Computed values

sphalerite ZnSe, substitutional beryllium impurity at the zinc site (Be_Zn); HSE06 hybrid DFT; only thermodynamically stable charge state 0.00 e
ordered In0.125Al0.875N in No. 8, substitutional scandium impurity at the aluminum site (Sc_Al), ordered alloy, Wyckoff position 2a, coordinated by 4 N at an average distance of 1.91 Å; HSE06 hybrid DFT; only thermodynamically stable charge state 0.00 e
ordered AlSb0.75As0.25 in No. 215, substitutional nitrogen impurity at the arsenic site (N_As), ordered phase of the alloy; DD-RSH-CAM (remark: a further charge may be stable); only thermodynamically stable charge state 0.00 e